First-principles data

At the GGA-PBEsol level, rhombohedral Li<sub>4</sub>MgP<sub>2</sub> (R-3m, no. 166) shows a volume of 19 Å³/atom. According to PET-MAD-S 1.6 (machine-learned potential), Nb3TiC2Ge2 (P3m1) has a compression modulus of 170 GPa. At the PET-MAD-S 1.6 (machine-learned potential) level, orthorhombic Zr<sub>2</sub>Zn<sub>3</sub>Al<sub>3</sub> (Pmmm, no. 47) shows a Voigt–Reuss–Hill shear modulus of 63.78 GPa, an E<sub>VRH</sub> of 158.0 GPa, a ν<sub>H</sub> of 0.239, a longitudinal wave velocity of the polycrystalline aggregate of 5.682 km s⁻¹, a polycrystalline transverse sound velocity of 3.329 km s⁻¹ and a θ<sub>D</sub>^el of 431.0 K. At the rev-vdW-DF2 level, orthorhombic SNF<sub>3</sub> (Pnma, no. 62) (remark: doubtful: two programs disagree under rev-vdW-DF2) shows a volume of 16 Å³/atom.